DFT results

formula, case, method, remark, 0 K thermochemical limit for the reaction [eV]
dipolar dissociation (DD) channel e⁻ + WFCl5 → F⁻ + [WCl5]⁺ + e⁻ (gas phase), -, PBE0-D3(BJ)//ωB97X-D3(BJ), not checked against measurements, 9.04
the gas-phase dissociative electron attachment e⁻ + Co(SiCl3)(CO) → Co(CO)⁻ + SiCl3, -, B2GP-PLYP-D3(BJ)//ωB97X-D3(BJ), not checked against measurements, 2.42
gas-phase dissociative attachment (e + Mo(CO)5(OH2) → H2O + Mo(CO)5⁻), -, PBE0-D3(BJ)//ωB97X-D3(BJ), not checked against measurements, -1.25
the gas-phase dissociative ionization e⁻ + SiH2FI → SiH2F⁺ + I + 2 e⁻, -, ωB97M-V//ωB97X-D3(BJ), not checked against measurements, 11.22
gas-phase dissociative ionization e⁻ + Zn(EtCp) → Zn⁺ + EtCp + 2 e⁻, -, r²SCAN-D4//ωB97X-D3(BJ), not checked against measurements, 10.08
the gas-phase dissociative ionization e⁻ + SnF2(NH2)2 → SnF2(NH2)⁺ + NH2 + 2 e⁻, -, B2GP-PLYP-D3(BJ)//ωB97X-D3(BJ), not checked against measurements; a structure keeps a stray imaginary mode, 11.85
gas-phase dissociative ionization e⁻ + Mo(EtCp)(CO)2 → Mo(EtCp)(CO) + CO⁺ + 2 e⁻, -, r²SCAN-D4//ωB97X-D3(BJ), not checked against measurements, 16.21
the gas-phase dissociative ionization e⁻ + α-terpinene → C10H15 (SMILES C[C](C)C1=CC=C(C)CC1) + H⁺ + 2 e⁻, "parent molecule: 1-isopropyl-4-methyl-1,3-cyclohexadiene", B2GP-PLYP-D3(BJ)//ωB97X-D3(BJ), this method's mean absolute error is over its lab check's limit; spin-contaminated, 16.87
dissociative attachment of an electron to an isolated Zn(OSiH3) molecule yielding SiH3O⁻ and atomic Zn, -, ωB97M-V//ωB97X-D3(BJ), not checked against measurements, -1.17
gas-phase dissociative electron attachment e⁻ + MoOCl(OMe) → MoOCl + OCH3⁻, -, r²SCAN-D4//ωB97X-D3(BJ), not checked against measurements, 2.61
the gas-phase dissociative electron attachment e⁻ + SiCl(NMe2)2 → SiCl(NMe2) + NMe2⁻, -, B2GP-PLYP-D3(BJ)//ωB97X-D3(BJ), not checked against measurements, 1.50
gas-phase dissociative electron attachment e⁻ + TeH(NEtMe) → TeH⁻ + NEtMe, -, CCSD(T)//ωB97X-D3(BJ), not checked against measurements, -0.31
gas-phase dissociative electron attachment e⁻ + W(NtBu)(NMe2)2 → W(NMe2)2 + NtBu⁻, -, B2GP-PLYP-D3(BJ)//ωB97X-D3(BJ), not checked against measurements; a ground state's spin is unsure, 5.96
Cl⁻ + AlCl2·py channel in gas-phase DEA to the pyridine adduct AlCl3·py, py: pyridine, B2GP-PLYP-D3(BJ)//ωB97X-D3(BJ), not checked against measurements, 1.82
gas-phase ion-pair formation e⁻ + 4-ClC6H4NH2 → C6H4Cl⁺ (SMILES Clc1cc[c]cc1) + NH2⁻ + e⁻, parent molecule: 4-chloroaniline, PBE0-D3(BJ)//ωB97X-D3(BJ), not checked against measurements, 12.42
gas-phase dissociative ionization e⁻ + HNMe2 → NHMe⁺ (rearranged) + CH3 + 2 e⁻, parent molecule: dimethylamine, r²SCAN-D4//ωB97X-D3(BJ), -, 9.25
gas-phase ion-pair formation e⁻ + Ni(vtms)(CO)2 → Ni(CO)2⁻ + SiMe3(vinyl)⁺ + e⁻, vtms: vinyltrimethylsilane, B2GP-PLYP-D3(BJ)//ωB97X-D3(BJ), not checked against measurements; the double hybrid and the other functionals disagree; spin-contaminated, 12.20
gas-phase dissociative ionization e⁻ + SiMe3(iBu) → SiMe2(iBu)⁺ + CH3 + 2 e⁻, -, B2GP-PLYP-D3(BJ)//ωB97X-D3(BJ), not checked against measurements, 9.74
gas-phase dissociative ionization e⁻ + nBuSH → CH2CH2SH + C2H5⁺ + 2 e⁻, parent molecule: 1-butanethiol, r²SCAN-D4//ωB97X-D3(BJ), not checked against measurements, 11.55
O⁻ production by DEA to gas-phase BO2 with BO as the neutral fragment, -, PBE0-D3(BJ)//ωB97X-D3(BJ), not checked against measurements, 4.30
gas-phase EI fragmentation WFCl5 + e⁻ → [WFCl4]⁺ + Cl + 2e⁻, -, B2GP-PLYP-D3(BJ)//ωB97X-D3(BJ), not checked against measurements, 10.86
gas-phase dissociative electron attachment e⁻ + SnMeCl → SnMe⁻ + Cl, -, PBE0-D3(BJ)//ωB97X-D3(BJ), not checked against measurements, 3.04
gas-phase dissociative attachment (e + TaCl3(OH) → OH + TaCl3⁻), -, CCSD(T)//ωB97X-D3(BJ), not checked against measurements; a ground state's spin is unsure, 3.52
gas-phase dissociative ionization e⁻ + ScCl2(SMe) → ScCl(SMe)⁺ + Cl + 2 e⁻, -, r²SCAN-D4//ωB97X-D3(BJ), not checked against measurements, 11.69